Calculated properties

We ran r²SCAN on an H atom (of a hydroxyl; nearest O at 0.997 and 1.56 Å; its O has Zn at 1.90 Å (which has 4 O), Zn at 2.21 Å (5 O), In at 2.30 Å (6 O)) at interstitial H (charge -1; as a hydroxyl; nearest metals Zn at 2.3 Å, Zn at 2.4 Å, Ga at 2.6 Å, Zn at 2.6 Å and In at 3.0 Å) in amorphous In-Ga-Zn oxide (In:Ga:Zn = 1:3:6) (remark: such values missed their lab check, which had only other elements; a learned potential made the glass; metals trap two of the electrons, and in HSE06 such forms are almost never as stable as charge +1; includes a lasting rearrangement of the glass) and found that its ²H quadrupole coupling C_Q (eQV_zz/h) is 0.191 MHz and its EFG asymmetry parameter η is 0.06.
We ran r2SCAN on r2SCAN+rVV10 geometries on the reaction Si-O + NH3 → Si-NH2 + H-O of one molecule with one Si-O bond in low-density amorphous form of SiO$_2$ (at one 1.63 Å bond picked as typical, with the attacked Si bonded to 4 O, and the leaving O to 2 Si at an angle of 127° to the bond) (remark: barely checked against measurements; the glass is a bond-switching model; probably about 0.2 eV too low, to judge by coupled cluster on molecules) and found that its barrier height ΔE‡ relative to the infinitely separated molecule and glass is 2.13 eV.
When a H–N defect pair ($\mathrm{H_{i}}$–$\mathrm{N_{O}}$) in rutile GeO$_2$ (charge +1, Cs symmetry, local vibrational mode: the highest of 3, mainly a stretch of O-H) is calculated with RPBE at r2SCAN's lattice (remark: rough, as the stretch pulls hard on its neighbours), the harmonic frequency is 3150 1/cm.
When an interstitial H defect in the near-interface region of an amorphous HfO$_2$/monolayer WS$_2$ stack (5.6 Å into the amorphous HfO2 from interface 2, bonded to 1 O at charge +1, bonded to 3 Hf at charge -1) is calculated with HSE06+D3(BJ) (remark: one site in one model; one charge is only metastable; its depth differs with its charge; this method missed its lab check; includes rebonding), the total mass-weighted displacement, +1/-1 is 10.2 amu^½ Å.
When a Zn atom (bonded to 4 O and 1 H; to 4 O without the defect; 1.94 Å from the defect) at an O vacancy with one H 3.1 Å away (charge -1; as H on metal; the missing O was bonded to 1 In, 2 Ga and 1 Zn; the metals nearest to the vacant site are Zn at 1.6 Å, In at 2.0 Å, Ga at 2.3 Å, In at 3.2 Å and Ga at 3.4 Å) in a-InGaZnO$_4$ (low density, 5.24 g/cc) is calculated with r²SCAN (remark: such values missed their lab check; a learned potential made the glass; it may ionize in a larger cell; metals trap two of the electrons, and in HSE06 such forms are almost never as stable as charge +1), the ⁶⁷Zn quadrupole coupling C_Q (eQV_zz/h) is 39.3 MHz and the EFG asymmetry parameter η is 0.14.
When Si-Si bond cleavage in Si(SiH$_3$)F$_2$-SiH$_3$ (a cluster model of silicon) by HF$_2$⁻ in aqueous solution (4 further explicit waters, etchant at 1 mol/L, an alternative to the lowest path found, associative path) is calculated with ωB97M-V/SMD//B3LYP-D4 (remark: this method missed its lab check; rough, as a constrained structure stands in for a saddle), the overall free-energy barrier ΔG‡ (25 °C, largest climb from the reactants or any earlier minimum) is 57.2 kJ/mol.
When the Al(C$_2$H$_5$)$_3$F* fragmentation step giving Al(C$_2$H$_5$)$_2$F* + C$_2$H$_5$* on a RuAl(110) slab with an Al/Ru mixed termination is calculated with r2SCAN+rVV10//rev-vdW-DF2 (remark: this method puts whole depositions too far uphill; a bond is so stretched that an adsorbate may be little more than its pieces; the slab's lower magnetic state isn't used), the reaction energy for separately adsorbed reactants and products is -0.66 eV.
When sphalerite-structure Al$_{0.67}$Sc$_{0.33}$N:(Mg,Hf) with 4.17 at.% Mg and 4.17 at.% Hf relative to all cations (stress-free, one quasi-random Al28Sc16Hf2Mg2N48 cell) is calculated with LDA (remark: not checked against measurements), the total energy relative to the wurtzite structure is 122.2 meV per formula unit.
When F migration by the interstitial mechanism in V2N (P-31m) (in the fastest direction, within the (001) plane) is calculated with RPBE + harmonic transition-state theory on rescaled r2SCAN geometries and vibrations (remark: not checked against measurements; reaching this path from the most stable site may cost more), the log10 of the diffusion coefficient in m²/s at 100 °C is -13.3, the log10 of the diffusion coefficient in m²/s at 400 °C is -10.3, the log10 of the diffusion coefficient in m²/s at 800 °C is -9.0, the effective activation energy of diffusivity, −k$_B$ d(ln D)/d(1/T), at 400 °C is 0.49 eV and the log10 of the diffusion pre-exponential factor D$_0$ (m²/s) at 400 °C is -6.6.
When a Mo atom (bonded to 2 O and 2 Cl, and to O of the surface) of intact adsorbed MoO2Cl2 on bare wurtzite ZnO(10-10) (coverage 0.75 per nm²) is calculated with PBEsol ΔSCF on r2SCAN+rVV10 geometries (remark: not checked against measurements; partly dissociated, with a bond stretched by over 18%; at best metastable, as a reacted form is lower; less sure, as electrons probably drifted into a level that the hole pulls down; less sure for a transition metal in a compound), the Mo 3d5/2 core-electron binding energy shift (ΔCEBE) from Mo attached to 2 O and 2 Cl in an isolated MoO$_2$Cl$_2$ molecule is -2.11 eV.
We ran r2SCAN+rVV10//rev-vdW-DF2 on the reaction Mo(CH2CHCH2)Cp(CO)2* → Mo(CH2CHCH2)Cp(CO)* + CO* on Mo(321) precovered with 10.8 O per nm² (1.67 nm² cell) (remark: the same calculation in rev-vdW-DF2 missed its lab check on clean surfaces' barriers; the barrier may be far too high, as the path may not begin at the reactant's lowest pose; the saddle has no imaginary mode on a rigid slab) and found that its apparent activation barrier, referenced to the gas-phase reactant is 0.10 eV.
When Cu incorporated on the Cd sublattice in sphalerite-type CdTe (net spin 1 μB at charge 0 and 0 μB at charge -1) is calculated with DD-r2SCAN (remark: such values missed their lab check), the energy released on relaxing charge state 0 from the equilibrium geometry of charge state -1 to its own is 0.11 eV, the dimensionless Huang–Rhys coupling constant S for the defect relaxing in charge state 0 from its charge -1 geometry is 11, the ħω_eff, charge state q = 0, along the 0/-1 configuration coordinate is 8 meV, the energy released on relaxing charge state -1 from the equilibrium geometry of charge state 0 to its own is 0.13 eV, the dimensionless Huang–Rhys coupling constant S for the defect relaxing in charge state -1 from its charge 0 geometry is 12 and the ħω_eff, charge state q = -1, along the 0/-1 configuration coordinate is 9 meV.
We ran LDA on a bilayer of MoSSe (S-Mo-Se from the bottom) on MoSSe (Se-Mo-S from the bottom) in AbA AbA stacking (under a vertical pressure of 8 GPa, sites lettered from the bottom, anions in capitals) (remark: not checked against measurements) and found that its relative stacking enthalpy (AbA BcB set to zero) is 371.32 meV per unit cell and its interlayer distance between facing atomic planes is 3.060 Å.
We ran ωB97M-V//ωB97X-D3(BJ) on gaseous Y(NMe2)(OH) (name: (dimethylamido)(hydroxo)yttrium) (remark: not checked against measurements) and found that its adiabatic electron affinity is 0.77 eV.
When Y incorporated on the Sn sublattice in rutile SnO$_2$ (net spin 2 μB at charge +1 and 1 μB at charge 0) is calculated with DD-r2SCAN (remark: from an extrapolated curve; such values missed their lab check), the energy released on relaxing charge state +1 from the equilibrium geometry of charge state 0 to its own is 1.26 eV and the dimensionless Huang–Rhys coupling constant S for the defect relaxing in charge state +1 from its charge 0 geometry is 43.
We ran PBEsol on rescaled r2SCAN geometries on a suspended 0.56 nm diameter [110]-oriented nanowire of Al$_3$Hf (I4/mmm) (D022 structure, 8 atoms per repeat, as Al6Hf2) (remark: not checked against measurements; partly reconstructed from the ideal cut) and found that its energy ΔE above the bulk crystalline phase (T = 0 K) is 1.433 eV atom⁻¹ and its excess energy normalized by the nominal surface area at 0 K is 1.89 J/m2.